1. clean c-TaN(100), distorted, reaction Ru(acac)3 → Ru(acac)2* + acac* (Ru(acac)3 = tris(acetylacetonato)ruthenium), 1.54 nm² supercell, gas pressure 10 Pa: transition-state theory on rev-vdW-DF2//r2SCAN+rVV10 (remark: this method missed its lab check on sticking probabilities; crowded by its periodic images; from a constrained structure, not a true saddle; its electronic state is in doubt; the adsorbed molecule has a nearly broken bond; the ideal slab's distortion is peculiar to this cell; with estimated vibrations) Arrhenius activation energy of the surface reaction starting from the adsorbed state at 250 °C 0.50 eV, log10[k(250 °C)/s⁻¹] for the adsorbed precursor state reacting 7.2